Computed values

formula, space group, method, result
Ca2ZnBiAs, P21/m, r2SCAN+rVV10, Zn 3d electron count per atom (filled states) 10; Zn 3d-band center vs. VBM (occupied states) -7.73 eV; Bi 6s electron count per atom (filled states) 1.9; Bi 6s-band center vs. VBM (occupied states) -11.11 eV; Bi 6p electron count per atom (filled states) 4.7; Bi 6p-band center vs. VBM (occupied states) -2.32 eV
Li2Hg2In, P4/mbm, r2SCAN, average net Bader charge per Li atom 0.87 e; average net Bader charge per Hg atom -0.86 e; average net Bader charge per In atom -0.02 e